Computed values

## reaction Al(C2H5)(hfac)* → Al(hfac)* + C2H5* on Al/Cu-terminated θ-CuAl2(101), hfac: hexafluoroacetylacetonate
r2SCAN+rVV10//rev-vdW-DF2 results
remark: this method puts whole depositions too far uphill
ΔEr (each adsorbed species calculated separately): 0.39 eV